With PET-MAD-S 1.6 (machine-learned potential), we obtain for NbSi7C8 (space group P3m1, #156) ((0001) plane strained biaxially by -1.5%) an E(ε) − E(0) of 7.787 meV/atom and a mean in-plane stress σ∥ (positive = tensile) of -7.830 GPa.

With PET-OMat-S (machine-learned potential), we obtain for Cs2InSbBr6 (space group Fm-3m, #225) ((111) plane strained biaxially by -3%) an E(ε) − E(0) of 2.176 meV/atom and a mean in-plane stress σ∥ (positive = tensile) of -0.313 GPa.

Calculations on CoNi2Cu (space group P4mm, #99) ((001) plane strained biaxially by -3%) with MACE-MPA-0 (machine-learned potential) yield an E(ε) − E(0) of 17.29 meV/atom and a mean in-plane stress σ∥ (positive = tensile) of -8.822 GPa.

With GGA-PBEsol, we obtain for a sheet of GeSb2STe3 (uniaxial Δa/a0 = +1.6%, with a the shortest lattice vector) an E(ε) − E(0) of 1.324 meV/atom and a uniaxial stress (tension positive) of 1.435 N/m.

Calculations on ZrRuGe2Si2 (space group C2, #5) (-1% axial strain in the [010] direction) with GGA-PBEsol yield an E(ε) − E(0) of 0.584 meV/atom and an applied uniaxial stress (σ > 0 for tension) of -1.317 GPa.

Calculations on ordered In0.2Al0.8P0.4As0.6 (space group R3m, #160) (+2% [0001] uniaxial strain, lateral dimensions fixed) with GFN1-xTB (tight binding) yield an E(ε) − E(0) of 3.345 meV/atom and an applied uniaxial stress (σ > 0 for tension) of 2.340 GPa.

Calculations on B2 PdAl (space group Pm-3m, #221) (+1% biaxial strain parallel to (110), zero out-of-plane strain) with MACE-MPA-0 (machine-learned potential) yield an E(ε) − E(0) of 2.880 meV/atom and a mean in-plane stress σ∥ (positive = tensile) of 3.107 GPa.

With GGA-PBE, we obtain for YInGa4N6 (space group Cm, #8) ((010) plane strained biaxially by +1.2%) an E(ε) − E(0) of 2.889 meV/atom and a mean in-plane stress σ∥ (positive = tensile) of 2.994 GPa.

With MACE-MPA-0 (machine-learned potential), we obtain for LaYAl2O6 (space group R32, #155) ((0001) plane strained biaxially by +0.8%) an E(ε) − E(0) of 1.904 meV/atom and a mean in-plane stress σ∥ (positive = tensile) of 3.489 GPa.

With PBE+D4, we obtain for rock-salt lithium chloride (space group Fm-3m, #225) (+4.5% biaxial strain parallel to (110), zero out-of-plane strain) an E(ε) − E(0) of 16.45 meV/atom and a mean in-plane stress σ∥ (positive = tensile) of 3.173 GPa.

With PET-OMat-S (machine-learned potential), we obtain for ordered Ta0.5Nb0.5P (space group Imm2, #44) (+3% shear, axes [010] and [100]) an E(ε) − E(0) of 8.282 meV/atom and a shear component of the stress tensor of 5.428 GPa.

Calculations on Bi2S3 (bismuth(III) sulfide) (space group R-3m, #166) (+1.5% biaxial strain parallel to (0001), zero out-of-plane strain) with optB88-vdW yield an E(ε) − E(0) of 4.304 meV/atom and a mean in-plane stress σ∥ (positive = tensile) of 1.652 GPa.

Calculations on rock-salt lead selenide (space group Fm-3m, #225) (+1.6% axial strain in the [110] direction) with RPBE yield an E(ε) − E(0) of 1.177 meV/atom and an applied uniaxial stress (σ > 0 for tension) of 0.826 GPa.

With SevenNet-l3i5 (machine-learned potential), we obtain for Fe2PdMn (space group P3m1, #156) ((0001) plane strained biaxially by +1%) (remark: not the ground state) an E(ε) − E(0) of 4.369 meV/atom and a mean in-plane stress σ∥ (positive = tensile) of 5.164 GPa.

Calculations on ordered Hf0.5Zr0.5O2 (space group P-4m2, #115) ((001) plane strained biaxially by +0.8%) with LDA yield an E(ε) − E(0) of 2.638 meV/atom and a mean in-plane stress σ∥ (positive = tensile) of 4.857 GPa.

With GGA-PBEsol, we obtain for cinnabar-type mercury selenide ((10-10) plane strained biaxially by +1.5%) an E(ε) − E(0) of 1.743 meV/atom and a mean in-plane stress σ∥ (positive = tensile) of 0.730 GPa.